Simulation summary

otherwise clean Si(001)-2×1, with one C atom in the nearest like top site that isn't bonded to the site, reaction H* + H* → H2(g) (recombinative desorption) at neighbouring atoms of two dimers in one row (Si-H and Si-H), 2.36 nm² cell by r2SCAN+rVV10 (remark: this method missed its lab check on barriers; a bare dimer is flat rather than buckled in some state; a state with two lone dangling bonds may have a lower, spin-polarized form) -> energy barrier 2.26 eV, reverse reaction barrier relative to the adsorbed product state 0.18 eV